Simulation summary

TiTaCr4 (F-43m)
functional: DFT (LDA)
N(E) within ~0.4 eV of E_F: 0.801 states/eV per atom

Y3Ir2NiAl3 (P31m), neutral Ir vacancy, 27-atom cell
functional: DFT-HSE06
N(E) within ~0.4 eV of E_F: 0.507 states/eV per atom

Pt6ZnSb (P4/mmm), Pd incorporated on the Pt sublattice (next to 8 Pt, 2 Sb and 2 Zn), 1 of 24 replaced
functional: DFT-PBEsol
N(E) within ~0.4 eV of E_F: 0.495 states/eV per atom

purple gold (AuAl2), Sn incorporated on the Al sublattice, 1 of 16 replaced
functional: SCAN
N(E) within ~0.4 eV of E_F: 0.266 states/eV per atom

ScHf3Al8 (P3m1), neutral vacancy on the Hf sublattice (next to 12 Al, 1 Hf and 3 Sc), simulation box of 36 atoms
functional: HISS
N(E) within ~0.4 eV of E_F: 0.276 states/eV per atom

YPtSi (Pnma), neutral Pt-on-Si antisite, 24-atom cell
functional: rev-vdW-DF2
N(E) within ~0.4 eV of E_F: 0.483 states/eV per atom

keithconnite (Pd20Te7), Cl incorporated on the Te sublattice (12-fold site), 1 of 14 replaced
functional: HISS
N(E) within ~0.4 eV of E_F: 0.312 states/eV per atom

Sc4SnSe3 (Cmmm)
functional: BEEF-vdW
N(E) within ~0.4 eV of E_F: 0.501 states/eV per atom